| Compound | Space group | Case | Theory | Remark | Result |
|---|---|---|---|---|---|
| monoclinic V₂Y₂O₇ | C2/m | substitutional Cl on the O site (site 3 of 3), site fraction 1/21 | TASK | - | calculated width of the largest electronic gap close to EF 2.573 eV; calculated occupied-unoccupied gap 0.492 eV |
| monoclinic AlIn₅As₆ | Pm | neutral As vacancy (site 3 of 6), supercell of 24 atoms | DFT-HSE06 | doubtful | total magnetization of the cell 0.000 μB; maximum site-projected spin moment 0.000 μB |
| La2InGe2 | P4/mbm | - | DFT-HSE06 | - | DOS near EF (about ±0.4 eV) 0.405 states/eV per atom |
| VCr3 | P4/mmm | neutral Cr-on-V antisite, 32-atom cell | HISS | - | DOS near EF (about ±0.4 eV) 0.415 states/eV per atom |